{"formula": "NbFe2", "sg": "Fd-3m", "xc": "r²SCAN", "largest atom-resolved magnetic moment [Bohr magnetons]": 2.50, "volume magnetization μ_0M [T]": 1.26, "absolute spin polarisation at the Fermi level [%]": 47, "energy gain of the FM state over the most stable alternative spin configuration [meV per magnetic atom]": 18}
{"formula": "NiCr3O6", "sg": "Ia-3", "xc": "r2SCAN+U", "largest atom-resolved magnetic moment [Bohr magnetons]": 2.27, "volume magnetization μ_0M [T]": 0.71, "absolute spin polarisation at the Fermi level [%]": 100, "energy gain of the FM state over the most stable alternative spin configuration [meV per magnetic atom]": -9}
{"formula": "Li4Ni3Mn3Nb2O16", "sg": "P1", "xc": "r2SCAN+U", "remark": "the magnetic order is undecided", "largest atom-resolved magnetic moment [Bohr magnetons]": 2.65, "volume magnetization μ_0M [T]": 0.12, "energy gain of the FM state over the most stable alternative spin configuration [meV per magnetic atom]": -19}
{"formula": "Sr2V3O9", "sg": "Cc", "xc": "HSE", "largest atom-resolved magnetic moment [Bohr magnetons]": 0.70, "volume magnetization μ_0M [T]": 0.00, "energy gain of the FM state over the most stable alternative spin configuration [meV per magnetic atom]": -3}
{"formula": "LiCo2Rh", "sg": "P3m1", "xc": "r²SCAN", "remark": "the magnetic order is undecided", "largest atom-resolved magnetic moment [Bohr magnetons]": 2.09, "volume magnetization μ_0M [T]": 0.92, "absolute spin polarisation at the Fermi level [%]": 35, "energy gain of the FM state over the most stable alternative spin configuration [meV per magnetic atom]": 0.0}
{"formula": "Co2SiB", "sg": "P2_1", "xc": "r²SCAN", "largest atom-resolved magnetic moment [Bohr magnetons]": 0.67, "volume magnetization μ_0M [T]": 0.33, "absolute spin polarisation at the Fermi level [%]": 46, "energy gain of the FM state over the most stable alternative spin configuration [meV per magnetic atom]": 25}
{"formula": "Hf2Ni5N", "sg": "P-3", "xc": "r²SCAN", "remark": "the magnetic order is undecided", "largest atom-resolved magnetic moment [Bohr magnetons]": 0.71, "volume magnetization μ_0M [T]": 0.00, "absolute spin polarisation at the Fermi level [%]": 0.00, "energy gain of the FM state over the most stable alternative spin configuration [meV per magnetic atom]": -1}
{"formula": "Fe6TeO12", "sg": "R-3", "xc": "r²SCAN", "largest atom-resolved magnetic moment [Bohr magnetons]": 3.64, "volume magnetization μ_0M [T]": 0.00, "energy gain of the FM state over the most stable alternative spin configuration [meV per magnetic atom]": -274}